{"formula": "LiFe₂O₃", "sg": "P1̄", "xc": "HSE06", "theoretical band gap [eV]": 1.6}
{"formula": "RbSnCl3", "sg": "Pnma", "xc": "HSE06", "theoretical band gap [eV]": 2.0}
{"formula": "Ba₂HfTiSe₆", "sg": "Cm", "xc": "HSE06", "theoretical band gap [eV]": 0.5}
{"formula": "CsKH₂", "sg": "R3̄m", "xc": "HSE06", "theoretical band gap [eV]": 3.5}
{"formula": "BeClF", "sg": "P212121", "xc": "HSE06", "theoretical band gap [eV]": 8.2}
{"formula": "PbSnF₆", "sg": "R3̄", "xc": "HSE06", "theoretical band gap [eV]": 6.7}
{"formula": "Ca₄MnO₅", "sg": "Pmmn", "xc": "r2SCAN+U", "theoretical band gap [eV]": 3.0}
{"formula": "Zr6RhSn2", "sg": "P-62m", "xc": "r2SCAN", "theoretical band gap [eV]": 0.0}
{"formula": "CsInSnS₄", "sg": "P2₁/m", "xc": "PBE", "theoretical band gap [eV]": 1.3, "experiment": "CsInSnS4 (β, cubic): band gap = 2.9 eV"}
{"formula": "LiAlSiO₄", "sg": "C222₁", "xc": "r2SCAN", "theoretical band gap [eV]": 5.9}
{"formula": "NaLi₂BeAlS₄", "sg": "P2₁", "case": "without spin polarization", "xc": "r2SCANh", "theoretical band gap [eV]": 5.1}
{"formula": "AlSeCl", "sg": "P2₁/c", "xc": "HSE06", "theoretical band gap [eV]": 4.9}